* AgZn2BaGe in I4mm, No. 107: PET-MAD-S 1.6 (machine-learned potential) ΔHf -0.35 eV atom⁻¹
* Nb2CaSrN2O4 in I4mm, No. 107: SevenNet-l3i5 (machine-learned potential) ΔHf -2.17 eV atom⁻¹
* GaCd2AgSe2S2 in Fmm2, No. 42: DFT (LDA) ΔHf -0.55 eV atom⁻¹
* MgZn2CdS2Se2 in Pm: PET-MAD-S 1.6+D3(BJ) (machine-learned potential) ΔHf -1.05 eV atom⁻¹
* fluorite-type In2Au: RPA@r²SCAN ΔHf -0.24 eV atom⁻¹ [observed: formation enthalpy -18 kcal/mol, or -0.26 eV/atom (298.15 K)]
* RbNaTeBr6 in P312: DFT (PBEsol) ΔHf -1.10 eV atom⁻¹
* Ag2InYSr2Se6 in Cm, No. 8: SevenNet-l3i5 (machine-learned potential) ΔHf -1.20 eV atom⁻¹
* WPt3 in P63/mmc: MACE-MPA-0 (machine-learned potential) ΔHf -0.23 eV atom⁻¹